crystal & space group & system & theory & remark & result \\
\hline
monoclinic Al3CuTi2 & Cm & - & DFT-PBEsol & - & density of states within about 0.4 eV of the Fermi level 0.715 states/eV per atom \\
rhombohedral Fe & R-3m & point defect Co_Fe, 5% Co doping, +4.5% biaxial strain in the (111) plane & DFT-PBEsol & - & density of states within about 0.4 eV of the Fermi level 0.881 states/eV per atom; spin polarisation near the Fermi level 20.21 %; net spin moment of the cell 45.19 μB; largest spin moment on one atom 2.397 μB \\
L10 NiCu & P4/mmm & Pt substituting for Cu, 1 in 16 & DFT-PBE & doubtful & density of states within about 0.4 eV of the Fermi level 1.155 states/eV per atom; spin polarisation near the Fermi level -19.86 %; net spin moment of the cell 2.9 μB \\
WSnS2Se2 & P3m1 & Mo substituting for W, 1 in 4 & optB88-vdW & - & density of states within about 0.4 eV of the Fermi level 0.244 states/eV per atom \\
trigonal Si2CGe & P3m1 & - & revTPSS & - & density of states within about 0.4 eV of the Fermi level 0.219 states/eV per atom \\
L10 PtPd & - & - & DFT-r2SCAN & doubtful & density of states within about 0.4 eV of the Fermi level 1.461 states/eV per atom; energy of mixing from Pt and Pd in the Fm-3m structure -43.11 meV/atom \\
1T-TiSe2 & P-3m1 & - & DFT-r2SCAN & - & density of states within about 0.4 eV of the Fermi level 0.282 states/eV per atom \\
rhombohedral WZr2Hf2C5 & R-3m & point defect N_C (next to 6 Zr), N doping level: 6.67% & DFT-PBE & doubtful: the cells may differ in a second way, such as a distortion that only some of them made, so their differences needn't come from the stated change & density of states within about 0.4 eV of the Fermi level 0.226 states/eV per atom \\
D023 Al3Zr & - & - & DFT-PBE & - & density of states within about 0.4 eV of the Fermi level 0.272 states/eV per atom \\
hexagonal NbVSe4 & P-6m2 & point defect Vac_Se (q = 0) (next to 3 V), 24 atoms per supercell & DFT-PBE & - & density of states within about 0.4 eV of the Fermi level 0.623 states/eV per atom \\
cubic ordered Sr0.25Ca0.75Pb3 & Im-3m & - & DFT-PBEsol & doubtful & density of states within about 0.4 eV of the Fermi level 0.459 states/eV per atom \\
trigonal Al2Ta3Ti3C4 & P-3m1 & point defect Zr_Ta (6-fold site), 1-in-12 replacement & DFT-r2SCAN & - & density of states within about 0.4 eV of the Fermi level 0.300 states/eV per atom \\
orthorhombic IrTaSi & Pnma & - & DFT-PBE & - & density of states within about 0.4 eV of the Fermi level 0.330 states/eV per atom \\
Au3Ag & R-3m & - & WC & doubtful & density of states within about 0.4 eV of the Fermi level 0.353 states/eV per atom \\
orthorhombic NbTiS4 & Cmmm & point defect N_S (next to 2 Nb and 1 Ti), 1-in-16 replacement & DFT-PBEsol & - & density of states within about 0.4 eV of the Fermi level 0.390 states/eV per atom \\
monoclinic W3Nb3C5 & Cm & - & revPBE & - & density of states within about 0.4 eV of the Fermi level 0.421 states/eV per atom \\